DFT results

GGA-PBEsol run on Au2CoLa5(100) surface (Pbam), t_film = 13.5 Å finished: surface energy = 0.76 J/m²